Computed values

orthorhombic CuAuCrO₅ [#33]
functional: r²SCAN+U
remark: the magnetic order is undecided
total magnetic moment per atom: 0.06 μB per atom